First-principles data

We ran EV93 on SrCaMgSe3 in C2/c (remark: doubtful) and found that its electron effective mass is 0.44 m_e. When ScYS<sub>3</sub> in R3c is calculated with GGA-PBEsol, the electron effective mass is 1.04 m_e. When YIn<sub>5</sub>O<sub>9</sub> in Cm is calculated with r²SCAN, the electron effective mass is 0.23 m_e. When ordered Mg<sub>0.5</sub>Zn<sub>0.5</sub>KF<sub>3</sub> in Fm-3m is calculated with GGA-PBEsol, the electron effective mass is 0.51 m_e. When NaAg<sub>4</sub>I<sub>5</sub> in I4/mmm is calculated with GGA-PBEsol, the electron effective mass is 0.44 m_e. We ran LDA on Li4OBrI in #107 and found that its electron effective mass is 0.81 m_e. When NbV3O10 in Pm is calculated with r2SCAN+D3(BJ)-ATM (remark: doubtful), the electron effective mass is 1.80 m_e. We ran r²SCAN on rock-salt barium monotelluride (pressurized to 1 GPa) and found that its electron effective mass is 0.37 m_e. When CsRbS in P4<sub>2</sub>/mmc is calculated with mBJ, the electron effective mass is 0.47 m_e. We ran HSE on ordered InP<sub>0.2</sub>Sb<sub>0.8</sub> in I-4 and found that its electron effective mass is 0.03 m_e. When KLiSe in Pnma is calculated with optPBE-vdW, the electron effective mass is 0.28 m_e. We ran LDA on Ca<sub>4</sub>BiTeSBr in I-4m2 (remark: doubtful) and found that its electron effective mass is 0.39 m_e. When MgPtO<sub>3</sub> in Cmcm is calculated with r2SCAN+D3(BJ), the electron effective mass is 1.23 m_e. When AgLiHgSiTe<sub>4</sub> in I-4 is calculated with GGA-PBEsol, the electron effective mass is 0.08 m_e. When Ag2GaAlS4 in I-4 is calculated with PBEsol+D3, the electron effective mass is 0.19 m_e. We ran LDA on SiTeS in I2<sub>1</sub>2<sub>1</sub>2<sub>1</sub> and found that its electron effective mass is 0.50 m_e. When HgBeS2 in Cm is calculated with r²SCAN, the electron effective mass is 0.22 m_e. When LaBiAl2O6 in Imm2 is calculated with AM05, the electron effective mass is 0.38 m_e. We ran mTASK on Sr<sub>2</sub>CaSnSe<sub>4</sub> in P2/m and found that its electron effective mass is 0.37 m_e. We ran TASK on Pb<sub>2</sub>Sn<sub>2</sub>HgS<sub>5</sub> in Cm (remark: doubtful) and found that its electron effective mass is 0.26 m_e. When BaCaSbBr in R-3m is calculated with TPSS, the electron effective mass is 0.66 m_e. We ran GGA-PBEsol on In<sub>2</sub>SiGeO<sub>7</sub> in Imma and found that its electron effective mass is 0.23 m_e. We ran r²SCAN on calcium aluminum silicon nitride in P2<sub>1</sub> and found that its electron effective mass is 1.12 m_e. We ran BEEF-vdW on PbTi2O5 in Pmmn (remark: doubtful) and found that its electron effective mass is 1.66 m_e. We ran r2SCAN+D3(BJ)-ATM on IrLiSe2 in #164 (remark: doubtful) and found that its electron effective mass is 0.34 m_e. We ran LDA on Ba2ZrPbO6 in I4/m and found that its electron effective mass is 0.37 m_e. We ran r²SCAN on SrBi<sub>2</sub>Ga<sub>2</sub>O<sub>7</sub> in R32 and found that its electron effective mass is 0.90 m_e. When LuScAs2O8 in I-4 is calculated with optB88-vdW (remark: doubtful), the electron effective mass is 0.93 m_e. We ran r²SCAN on AuRhSe<sub>2</sub> in R-3m and found that its electron effective mass is 0.28 m_e. When In<sub>3</sub>Al<sub>4</sub>P<sub>4</sub>As<sub>3</sub> in R3m is calculated with GGA-PBEsol, the electron effective mass is 0.35 m_e. We ran LDA on Ga8TeSe7 in P3m1 and found that its electron effective mass is 0.10 m_e. We ran N12 on Tl4H4TeSe3 in P1 and found that its electron effective mass is 0.22 m_e.